Calculated properties

RuSi [Pm-3m], Zn migration by the interstitial mechanism by r2SCAN (remark: not checked against measurements) -> barrier to long-range 3D migration 0.94 eV, transition-state solution energy of Zn, highest saddle, vs. elemental bulk Zn 7.52 eV
transport of a substitutional S atom with an accompanying vacancy on the Al sublattice along the Σ3 (112)[1-10] symmetric tilt grain boundary of CsCl-prototype RuAl by r2SCAN (remark: not checked against measurements; the defect's lowest form includes an antisite, and might come apart; a lower path may exist) -> ΔEm ([1-10]) 2.64 eV, ΔEm ([11-1]) 3.56 eV
NbSi2 [P6222], Na migration by the interstitial mechanism by PBEsol on r2SCAN geometries (remark: not checked against measurements) -> migration barrier Em (∥ [001]) 0.67 eV, barrier to long-range 3D migration 1.31 eV, transition-state solution energy of Na, highest saddle, vs. elemental bulk Na 6.95 eV
iridium [Fm-3m, cubic], Cd diffusing by the vacancy mechanism, on the Ir sublattice, in a pair with one Ir vacancy by r2SCAN (remark: not checked against measurements) -> barrier to long-range 3D migration 2.57 eV, highest transition-state energy among the impurity hops, referenced to the ground-state impurity–vacancy complex 0.84 eV, solute–vacancy binding energy (positive = attractive) 0.27 eV